With HSE06, we obtain for rhombohedral As2BaCa2O8 [R-3, No. 148] (wavelength: 589) a HSE06 refractive index at 589 nm of 1.77 and a birefringence Δn (λ = 589 nm, HSE06 bands) of 0.002.
Calculations on ilmenite-type LN (wavelength: 589) with HSE06 yield a HSE06 refractive index at 589 nm of 2.07 and a birefringence Δn (λ = 589 nm, HSE06 bands) of 0.238.
With HSE06, we obtain for CuPN2 [I-42d] (wavelength: 589) a HSE06 refractive index at 589 nm of 2.30 and a birefringence Δn (λ = 589 nm, HSE06 bands) of 0.015.
Calculations on rhombohedral B2LaO6Sc [R-3, No. 148] (wavelength: 589) with HSE06 yield a HSE06 refractive index at 589 nm of 1.79 and a birefringence Δn (λ = 589 nm, HSE06 bands) of 0.059.